formula & symmetry & case & theory & result \\
\hline
Ga(SeH)Se & Pna21 & - & r²SCAN & formation energy per atom -0.43 eV atom⁻¹ \\
Ni5Cu2Ga & I4/mmm & - & r²SCAN & nickel 3d occupation number per atom 8.9; barycentre of the filled part of the Ni 3d band referenced to the Fermi energy -1.89 eV; copper 3d occupation number per atom 9.7; barycentre of the filled part of the Cu 3d band referenced to the Fermi energy -2.93 eV; gallium 4s occupation number per atom 1.3; barycentre of the filled part of the Ga 4s band referenced to the Fermi energy -7.67 eV \\
ordered HgTe₀.₅S₀.₅ & R3m & - & r2SCAN+rVV10 & formation energy per atom -0.14 eV atom⁻¹ \\
Ca₂LaRu & Cmcm & Ru-99 Moessbauer spectrometry & r2SCAN+rVV10 & Ru Mössbauer shift δ (w.r.t. Ru metal) 0.00 mm/s; quadrupolar coupling constant at the Ru nucleus -0.69 mm/s; ruthenium electric field gradient (Vzz) -8.87 ×10²¹ V/m²; ηQ(Ru) 0.73 \\